1. GaN, Mo interstitial defect (Moᵢ), charge +1, spin 1/2, about C3v symmetry, nucleus: N with 4 Ga at 1.93 to 2.07 Å and 1 Mo at 2.36 Å, 2.36 Å from the atom with the most spin, mean of 3 alike: HSE06 principal component of A(¹⁴N) with the smallest absolute value -1.97 MHz, ¹⁴N A-tensor eigenvalue of intermediate magnitude -3.63 MHz, largest-magnitude principal value of the ¹⁴N hyperfine tensor -3.63 MHz, core contribution to A_iso(¹⁴N) 0.23 MHz